Simulation summary

compound	space group	case	functional	result
Ba5 Mg30 P7	P4/mmm, #123	wavelength: 532, thickness: 10	PBEsol	minimum plasma frequency over polarization directions 0.31 eV; intermediate-to-maximum principal plasma frequency ratio 1; reflectance R at λ = 532 nm 66 %; localized surface plasmon resonance quality factor −ε1/ε2 at 532 nm 1.20; L* colour parameter 86; a* value 0.00
Ba1 Bi1 Pt1	P2₁3, #198	wavelength: 633, thickness: 10	PBEsol	minimum plasma frequency over polarization directions 1.18 eV; reflectance R at λ = 633 nm 40 %; localized surface plasmon resonance quality factor −ε1/ε2 at 633 nm 0.00; L* colour parameter 70; a* value 3; b* color value (+ yellow, − blue) 1
Ge1 Na1 Ni1 Sr1	Cmcm, #63	-	r2SCAN	minimum plasma frequency over polarization directions 2.08 eV; solar absorptivity of a planar surface 37 %; localized surface plasmon resonance quality factor −ε1/ε2 at 633 nm 0.88; reflectance R at λ = 633 nm 59 %; visible light transmittance of a film 10 nm thick 56 %; variation of reflectance R with polarisation at 633 nm 11 points
Li4Cu3AlP4	P-43m	-	r2SCAN	minimum plasma frequency over polarization directions 3.83 eV; solar absorptivity of a planar surface 52 %; localized surface plasmon resonance quality factor −ε1/ε2 at 633 nm 0.00; reflectance R at λ = 633 nm 4 %; visible light transmittance of a film 10 nm thick 90 %; variation of reflectance R with polarisation at 633 nm 0 points